Computed values

ScZr3Cl4 (C2/m) by r2SCAN+D4 -> net magnetization 0.00 μB per atom
Hf2NbTe2 (I4/mmm) by r2SCAN+rVV10 -> ρ 9.75 g/cm³, E_coh 5.72 eV atom⁻¹, D(E_F) 0.425 per eV per atom
KNaCaBr4 (Imma) by DFT (r2SCAN) -> ρ 2.74 g/cm³, E_compound − E_competing phases 53 meV atom⁻¹, E_coh 3.37 eV atom⁻¹
K2Ni3Te4 (R-3m) by DFT (r2SCAN) -> net magnetization 0.00 μB per atom
Bi2O2S (R-3) by r2SCAN+D4 -> mean atomic volume 19.7 A^3/atom
BiMnO3 (Cc), double counting: following, kelvin: 600 by PBEsol+DMFT at 600 K -> magnetic-ion share of the DOS at whichever edge of that gap has the smaller share 67 %
K2NbP2 (Ibam) by DFT-PBEsol -> mean atomic volume 29.2 A^3/atom
Mn2As2O7 (C2) by r2SCAN+U -> ρ 4.41 g/cm³, E_compound − E_competing phases -14 meV atom⁻¹
CsTaSe3 (P6_3/mmc) by r2SCAN+rVV10 -> ρ 6.16 g/cm³, E_compound − E_competing phases 15 meV atom⁻¹, E_coh 4.61 eV atom⁻¹, D(E_F) 0.30 per eV per atom
Ce2NpO6 (P-3m1) by DFT (r2SCAN) (remark: the magnetic order is undecided) -> highest magnetic moment on any atom 2.59 μB, saturation magnetization 0.29 T, FM stabilisation energy against the most favourable competing order 0.0 meV per magnetic atom
Ba2Bi3 (Pmmm) by DFT-PBE -> ΔE_f -0.72 eV atom⁻¹
Li2Cu2HfSe4 (P-42m) by DFT-PBE -> ΔE_f -0.86 eV atom⁻¹